Simulation summary

| formula | space group | system | theory | energy relative to the unstrained cell [meV/atom] | mean in-plane stress, positive in tension [GPa] |
|---|---|---|---|---|---|
| Co5 Fe6 Ni1 | Cmmm | -1% biaxial strain parallel to (001) | EAM (force field) | 0.804 | -1.109 |
| beta-beryllium oxide | - | -1% biaxial strain parallel to (001) | PBEsol+D3 | 1.855 | -3.917 |